Calculated properties

amorphous InGaZnO4 of low density (5.53 g/cm³), O atom (bonded to 1 In, 1 Ga and 1 Zn; to 1 In, 1 Ga and 2 Zn without the defect; 3.26 Å from the defect) at an O vacancy (charge +2; the missing O was bonded to 1 In, 1 Ga and 2 Zn; nearest metals Zn at 1.5 Å, Ga at 2.3 Å, In at 2.4 Å, Ga at 3.2 Å and Zn at 3.3 Å) by HSE06 on r2SCAN geometries (remark: such values missed their lab check; a learned potential made the glass) => quadrupole coupling C_Q of ¹⁷O 5.41 MHz
GaN(0001) with three Cl for every four top Ga atoms, reaction Ga* + Cl* + Hdmae(g) → Ga(dmae)* + HCl(g) (dmae = 2-dimethylaminoethoxide) at a top Ga atom (originally bonded to 3 N and 2 Cl), A = 1.05 nm² per surface cell by HSE06-D3(BJ)//r2SCAN+rVV10 (remark: not checked against measurements; the polar slab has an unscreened field) => reaction energy of the ligand's uptake 0.23 eV
ScAl [Pm-3m], vacancy-mediated migration of Cr, occupying the Sc lattice site, associated with a missing Sc atom by r²SCAN (remark: this method missed its lab check; the whole cell distorts, so it may depend on the cell's size; an upper bound) => activation energy of diffusion at a fixed vacancy concentration 1.56 eV
gas-phase dissociative ionization e⁻ + Cu(dmae)2 → Cu(dmae)⁺ + dmae + 2 e⁻, dmae: 2-dimethylaminoethoxo by r2SCAN-D4//ωB97X-D3(BJ) (remark: not checked against measurements) => thermochemical threshold energy at 0 K 10.47 eV
heterobilayer of SnSSe over ZrSe2, stacked AbC BaC, with atomic planes Se, Sn, S from the bottom up in the upper layer, stacking sequence read from the bottom up, capital letters denote anions, lattice-matched by strain by rev-vdW-DF2 (remark: not checked against measurements) => valence band maximum relative to the vacuum above -6.118 eV, conduction band minimum relative to the vacuum above -5.815 eV
clean Si(001)-2×1, band of the wag of H bonded to two Si (mixed with the rock of SiH2 bonded to Ge and Si; wag of SiH2 bonded to Si; one mode per cell) at the reacting site after the step Si2H6(g) → Si2H5* + H* (at the two atoms of one dimer (bare Si and bare Ge)), 2.4 nm² cell by r2SCAN+rVV10 (remark: not checked against measurements; the product may have lower forms) => infrared intensity (per cell, field normal to the surface) 1.9 km/mol
clean β-Si3N4(10-10) slab, C atom (bonded to H and 2 C; one of 5 alike) of intact adsorbed aniline, coverage = 0.76/nm2 by r2SCAN+rVV10 (remark: at best metastable, as a reacted form is lower; a bond of the surface opens) => bond length C-H 1.09 Å, shortest bond length C-C 1.38 Å, longest bond length C-C 1.39 Å, height above the adsorbate-free surface's top heavy atom 2.5 Å
the reaction Al(C2H5)2(Cp)* → Al(C2H5)2* + (Cp)* on Al-terminated Ni2Al3(10-11) by r2SCAN+rVV10//rev-vdW-DF2 (remark: the same calculation in rev-vdW-DF2 missed its lab check; the barrier may be too low, as DFT didn't follow the whole path) => energy of the transition state relative to the gas-phase reactant -1.99 eV
product complex for the gas-phase protonolysis reaction Ta(CH3O)4(OH) + H2O → Ta(CH3O)3(OH)2 + CH3OH, total electron spin 0 by ωB97X-D3(BJ) => entropy at 298 K and 1 bar relative to the separated reactants -149.3 J/(mol K), total Hirshfeld charge on the first reactant's atoms 0.06 e
an extra B atom in amorphous Ti42Si8N50, in one cell, at the most stable site, with nearby atoms N 1.43, N 1.46, Si 2.06, Ti 2.39, Ti 2.76 Å away, without zero-point energy by PBEsol on rescaled r2SCAN geometries (remark: not checked against measurements; a most stable site has a host atom moved to another place, and a lower one may have been missed; a learned potential made the glass) => solution energy at the most stable site (per atom, from α-rhombohedral B) -0.81 eV
OH-containing Ge_3≡Ge dangling-bond site near the GeO2/Ge(001) interface, 1.4 Å deep in Ge, measured from interface 2 by r²SCAN (remark: one site in one model; the site was built around H, so may be tight; a lower structure may be missing; the passivant also bonds to other atoms; its depth differs with its charge; not checked against measurements) => passivation reaction energy (negative if exothermic) exchanging atoms with O2 molecules and H2 molecules (Fermi level at mid-gap of Ge) -2.69 eV, passivation reaction energy (negative if exothermic) from H2O, releasing 1/2 H2 (Fermi level at mid-gap of Ge) -0.21 eV
SiO2 on Si(001) (model 3), Si dangling bond (backed by three Si, a centre of the Pb family) near the interface, 0.9 Å into the Si from interface 1, total charge 0, reaction: Si-H + H2O → Si-OH + H2 by r2SCAN+rVV10 + transition-state theory with a kT/h prefactor (remark: one path at one site in one model; the reactants have a lower arrangement; not checked against measurements) => log10 of the zero-point-corrected forward rate per second (at 125 °C) -1.1, log10 of the zero-point-corrected forward rate per second (at 400 °C) 4.8
protolytic elimination of CH4 from Si(CH3)4 + HI to form SiI(CH3)3 in the gas phase by transition-state theory with Eckart tunneling on CCSD(T)//ωB97X-D3(BJ) (remark: the same calculation in ωB97M-V missed its lab check on rates; its basis overbinds saddles with such heavy atoms, so the barrier is probably too low) => log10 of the rate constant in cm³ molecule⁻¹ s⁻¹ (100 °C, high-pressure limit) -33.3, log10 of the rate constant in cm³ molecule⁻¹ s⁻¹ (200 °C, high-pressure limit) -28.9, log10 of the rate constant in cm³ molecule⁻¹ s⁻¹ (300 °C, high-pressure limit) -26.0, log10 of the rate constant in cm³ molecule⁻¹ s⁻¹ (400 °C, high-pressure limit) -24.0
the gas-phase protolysis RuCl2(CO)3 + HI → RuClI(CO)3 + HCl by r2SCAN-D4//ωB97X-D3(BJ) (remark: the same calculation in ωB97M-V missed its lab check on activation energies; the saddle lies below the separated products) => activation enthalpy at 298 K (from separated reactants, singlet path) -67.4 kJ/mol
gaseous MgCp(SiMe3), name: (cyclopentadienyl)(trimethylsilyl)magnesium by binary-encounter-Bethe (BEB) theory on G0W0 levels//ωB97X-D3(BJ) (remark: not checked against measurements) => electron-impact ionization rate coefficient (Maxwellian electrons, kT = 2 eV) 1.4e-15 m³/s, electron-impact ionization rate coefficient (Maxwellian electrons, kT = 3 eV) 9.2e-15 m³/s, electron-impact ionization rate coefficient (Maxwellian electrons, kT = 5 eV) 5e-14 m³/s, electron-impact ionization rate coefficient (Maxwellian electrons, kT = 10 eV) 2.3e-13 m³/s
diamond-cubic germanium [Fd-3m], Al–N defect pair (Al_Ge–N_Ge), at the measured lattice, charge -2, Cs symmetry, local vibrational mode: the 3rd highest of 5 by r²SCAN (remark: the cell may be too small) => angle of the motion from a ⟨100⟩ direction (for the defect's Al) 11 degrees